Calculated properties

Calculations on the 193Ir Mössbauer spectrum of HfRhIrSn (I-4m2) with r2SCAN yield an isomer shift against Ir metal (Ir) of -0.23 mm/s.
With r2SCAN, we obtain for the 193Ir Mössbauer spectrum of SrIrPdGaSn (P4/nmm) an isomer shift against Ir metal (Ir) of 0.60 mm/s.
With r2SCAN, we obtain for the 193Ir Mössbauer spectrum of VMnFeIr (F-43m) an isomer shift against Ir metal (Ir) of 1.63 mm/s and a quadrupole splitting (Ir) of 0.00 mm/s.
Calculations on the 193Ir Mössbauer spectrum of YIrPtSi2 (P4/nmm) with r2SCAN yield an isomer shift against Ir metal (Ir) of -0.09 mm/s.
With r2SCAN, we obtain for the 193Ir Mössbauer spectrum of La2IrZn3Ge4 (P-4m2) an isomer shift against Ir metal (Ir) of -0.49 mm/s.
With r2SCAN, we obtain for the 193Ir Mössbauer spectrum of IrPtZnGa (Pmmm) an isomer shift against Ir metal (Ir) of -1.36 mm/s.
With r2SCAN, we obtain for the 193Ir Mössbauer spectrum of Zr2IrAl3 (P63/mmc) an isomer shift against Ir metal (Ir) of 0.51 mm/s.
With r2SCAN, we obtain for the 193Ir Mössbauer spectrum of Ag2PdIrF8 (P-1) an isomer shift against Ir metal (Ir) of -1.89 mm/s.
Calculations on the 193Ir Mössbauer spectrum of Rh3Ir2Pt3 (Immm) with r2SCAN yield an isomer shift against Ir metal (Ir) of 0.08 mm/s.
With r2SCAN, we obtain for the 193Ir Mössbauer spectrum of Fe3IrPd12 (P4/mmm) an isomer shift against Ir metal (Ir) of -0.16 mm/s.
With r2SCAN, we obtain for the 193Ir Mössbauer spectrum of RhIrIn2 (Pmmm) an isomer shift against Ir metal (Ir) of -1.48 mm/s.
Calculations on the 193Ir Mössbauer spectrum of Ho5Ir2 (C2/c) with r2SCAN yield an isomer shift against Ir metal (Ir) of 2.77 mm/s.